First-principles data

r²SCAN gives Pb3Si3C8 (R3m) a volumetric mass density of 7.291 g/cm3, a ⟨d_NN⟩ of 1.916 Å, a lattice constant a of 3.315 Å, a c of 57.57 Å and a ⟨d_NN⟩ (Pb site, 4-fold coordination) of 2.198 Å. PBEsol gives SnInAu2 (P4/mmm, #123) a volumetric mass density of 12.60 g/cm3, a ⟨d_NN⟩ of 2.986 Å, a lattice constant a of 3.705 Å, a c of 6.022 Å and a ⟨d_NN⟩ (In site, 10-fold coordination) of 3.010 Å.